Q: What does ωB97M-V/SMD//B3LYP-D4 give for the second transition state in the aqueous cleavage of the Si-As bond of SiH2(OH)-AsH2 (a cluster model of arsenic-doped silicon) by NH2O⁻ (3 further explicit waters, etchant at 1 mol/L, associative path; at this point: Si-As breaks)?
A: The Si-As Wiberg bond order (bond to the leaving group) is 0.27, the intrinsic atomic orbital charge on the central Si is 1.27 e and the intrinsic atomic orbital charge on the leaving As is -0.62 e.